Simulation summary

We ran RPBE//rev-vdW-DF2 on the reaction SiHCl3* → SiHCl2* + Cl* on Si-terminated C54-TiSi2(111) precovered with 10.3 Cl per nm² (1.36 nm² cell) (remark: the layer has a lower arrangement that the search missed; the surface itself rearranges; counts from the reactant's rearranged layer; the top may be too high, as its layer is in a higher form than the reactant's; may include a further rebuilding of the surface) and found that its transition-state energy referenced to the vapor-phase reactant is 3.51 eV.
We ran optB88-vdW//rev-vdW-DF2 on the reaction Ru(EtCp)2* → Ru(cyclo[C(CHCH3)CHCHCHCH])(EtCp)* + H* on Ru(0001) precovered with 3.8 CO per nm² (periodic surface cell of 1.59 square nanometres) (remark: the same calculation in rev-vdW-DF2 missed its lab check on clean surfaces' barriers; any barrier to entering the layer is left out) and found that its transition-state energy referenced to the vapor-phase reactant is -1.30 eV.